First-principles data

Crystal  Case  Functional  Remark  ΔIIR gained per cell (equal-height single line) [km/mol]
α-cristobalite SiO2(101) with a single-silanol density of 4.9 nm⁻²  gain peak (mostly the O-H stretch of hydrogen-bonded OH bonded to Si; the higher in wavenumber of 2 such) in the infrared difference spectrum (after less before, reacting groups only, field normal to the surface, 20 cm-1 line width) of the step O-H* + HfCp(NMe2)3 → O-Hf(C5H5)(NMe2)2* + HNMe2, 1.6 nm² cell  r²SCAN+rVV10  not checked against measurements; the product may have lower forms  17
hydrogen-covered 2×1 silicon (001) surface  gain peak (mostly the symmetric B-H stretch of BH2 bonded to two Si) in the infrared difference spectrum (after less before, reacting groups only, field normal to the surface, 20 cm-1 line width) of the step BH3(g) + H* → BH2* + H2(g) (at a surface Si atom), 2.4 nm² cell  r²SCAN+rVV10  not checked against measurements; this method's intensities are noisy on Si and Ge, and weak ones by twofold or more; the product may have lower forms  13